LaPtAuAl2 (P4/nmm) / PET-OMAD-S (machine-learned potential) / lowest zone-centre optic mode frequency (negative when imaginary): 47.39 cm-1